1. CuAgAl2STe3 in P1: r2SCAN hole mass (harmonic mean over directions) 0.370 m_e, shear modulus (Hill average) 23.36 GPa, Young's modulus (Hill average) 61.59 GPa, energy of mixing from Cu2Al2STe3 and Ag2Al2STe3 in the C2 structure 8.143 meV/atom, Poisson's ratio (Hill average) 0.318, longitudinal speed of sound in a polycrystal 4.171 km/s
2. monoclinic USeO₅ in P2₁/m, 2D slab, 2-layer: r2SCAN+D3(BJ) hole mass (harmonic mean over directions) 2.967 m_e